Calculations on Ta6PdPt (space group Pm-3) with WC (remark: doubtful: it includes the strain energy of another functional's geometry) yield an energy of mixing from Ta3Pt and Ta3Pd in the Pm-3n structure of -1.810 meV/atom.